antipolar Pbca phase of ZrO2 with Sr substituted on 6.25% of the cation sites and 3.12% of the O sites vacant for charge compensation, zero pressure, one Zr30Sr2O62 SQS / r²SCAN+rVV10 (remark: not checked against measurements) / relative energy with respect to the ferroelectric Pca2_1 phase: -22.0 meV per formula unit
gas-phase dissociative electron attachment e⁻ + GaMe(Me-amd) → Ga(Me-amd) + CH3⁻, Me-amd: N,N'-dimethylacetamidinato / PBE0-D3(BJ)//ωB97X-D3(BJ) (remark: not checked against measurements) / thermochemical threshold Eth(0 K): 1.40 eV
a Si dangling bond (backed by three Si) near the interface of Si2N2O on Si(001), 1.0 Å into the Si from interface 2, total charge 0, reaction: Si-H + H2O → Si-OH + H2 / RPBE + transition-state theory with a kT/h prefactor (remark: one path at one site in one model; the bonds that change differ from those named; not checked against measurements) / log10 of the ZPE-corrected forward rate constant in s⁻¹ at 125 °C: 1.4 / log10 of the ZPE-corrected forward rate constant in s⁻¹ at 400 °C: 6.3 / log10 kr (s⁻¹, ZPE-corrected, T = 125 °C): -0.2 / log10 kr (s⁻¹, ZPE-corrected, T = 400 °C): 5.4
AlClI2(a) → AlI2(a) + Cl(a) on the Al-terminated (110) face of Al3Ta / optB88-vdW//rev-vdW-DF2 (remark: this method puts whole depositions too far uphill) / surface reaction energy ΔE, each adsorbate in its own cell: 0.41 eV
SiOCH model surface of methylated a-SiO2 (2.8 Si-CH3/nm², 1.4 OH/nm²), reaction [C2H3O2]* + Ru(EtCp)(dmpd) → dmpd* + [C2H3O2]Ru(EtCp) (Ru(EtCp)(dmpd) = (2,4-dimethylpentadienyl)(ethylcyclopentadienyl)ruthenium) at a full inhibitor layer of acetic acid (bound by AcOH + OH* → C2H3O2* + H2O; 0.7 per nm²), 10 Pa gas pressure, 1.45 nm² cell / transition-state theory on optB88-vdW//r²SCAN+rVV10 (remark: not checked against measurements; a higher saddle may lie on the way; from a constrained structure, not a true saddle; one patch of a glass that a learned potential made; the slab may have a lower form; with estimated vibrations) / common logarithm of the net per-site reaction rate in s⁻¹ at 150 °C, competition from other reactions ignored: -38.4 / common logarithm of the net per-site reaction rate in s⁻¹ at 250 °C, competition from other reactions ignored: -31.4 / common logarithm of the net per-site reaction rate in s⁻¹ at 350 °C, competition from other reactions ignored: -26.7
β-trisilicon tetranitride, Ir_i center, M_tot = 1 μ_B at q = 0, M_tot = 0 μ_B at q = -1 / DD-r²SCAN + one-dimensional multiphonon theory with HSE06 coupling (remark: such values missed their lab check badly, and real capture can be far faster) / direct MPE electron capture cross section at 300 K (initial charge 0): 4.4e-21 cm²
gaseous Mo(OEt), name: ethoxomolybdenum / ωB97M-V without VV10//ωB97X-D3(BJ) / permanent dipole moment (PDM): 1.71 D
CsCl-type CaHg (Pm-3m, no. 221), structure optimized with r2SCAN / HSE / resistivity–mean free path product, constant-λ approximation: 10.3 ×10⁻¹⁶ Ω m²
Mo2N(001) slab (β phase, Mo/N termination) with Mo(NH2)(PF3)3 adsorbed / RPBE//rev-vdW-DF2 (remark: the same calculation in rev-vdW-DF2 missed its lab check) / ΔEf (vs. Mo(s), HF(g), PH3(g), NH3(g), H2(g)): -5.16 eV
gaseous Mo(NMe2)6 / PBE0-D3(BJ) / Mo-N bond distance, center to ligand: 2.020 angstrom / central Mo atomic charge from intrinsic atomic orbitals: 1.50 e / Bader partial charge on the Mo centre: 2.44 e
m-Hf0.5Zr0.5O2 (001) slab in vacuum (P21/c, 6 cation layers), alternately stacked Hf and Zr planes, 2 F replacing one O at a coverage of 2 substitution(s) per 27 Å² cell on each face / HSE06 on r²SCAN+rVV10 geometries (remark: not checked against measurements; the k-mesh can miss a band edge) / EA (bulk band edge, mean of both faces): 4.86 eV
W(110) + (2×1)-O(3-fold hollow) at θ = 1/2, reaction SiMe3(NMe2) → SiMe3* + NMe2* (SiMe3(NMe2) = (dimethylamino)trimethylsilane), 1.13 nm² supercell / rev-vdW-DF2//r²SCAN+rVV10 (remark: r2SCAN+rVV10 missed its lab check on barriers) / barrier height measured from the adsorbed state: 0.69 eV / energy of the transition state with respect to the separated reactants: -0.01 eV
Al(Me-amd)(CH3) adsorbed on Al-terminated θ-CuAl2(001) precovered with 8.2 N per nm², 1.46 nm² cell, Me-amd: N,N'-dimethylacetamidinate / r²SCAN+rVV10//rev-vdW-DF2 (remark: the same calculation in rev-vdW-DF2 missed its lab check on clean surfaces; the surface itself rearranges; the search may have missed a lower arrangement of the layer; may include a further rebuilding of the surface) / E_form using solid Al and CH4, NH3 and H2 gases as references: 1.82 eV
diamond cubic elemental silicon, nearest-neighbor H_i–C_i pair, charge -1, atom: Si with 1 C at 1.88 Å and 2 Si at 2.30 to 2.31 Å, 1.9 Å from the defect / HSE06 ΔSCF on r²SCAN geometries (remark: such values missed their lab check; one k-point can split like atoms by about 0.3 eV; the frozen core may make Si's shifts 10 to 20% too large) / Si 2p core-level shift (CLS) referenced to the ideal bulk crystal: -1.02 eV
reaction HCl* + O* → OH* + Cl* on Co/Si-terminated CoSi(100) / rev-vdW-DF2 (remark: this method missed its lab check; no saddle, as the path falls straight to the products) / energy of the highest point on the proposed path relative to the reactants adsorbed separately: 0.10 eV
amorphous InGaZnO4 of low density (4.75 g/cm³), O atom (bonded to 1 In, 1 Ga and 1 Zn; 2.67 Å from the defect) at an O vacancy (charge 0; the missing O was bonded to 1 In and 2 Ga; nearest metals Ga at 1.5 Å, In at 1.9 Å, Ga at 2.7 Å, Zn at 3.2 Å and Zn at 3.3 Å) / LAK on r²SCAN geometries (remark: such values missed their lab check; a learned potential made the glass) / nuclear quadrupole coupling constant C_Q of ¹⁷O: 3.34 MHz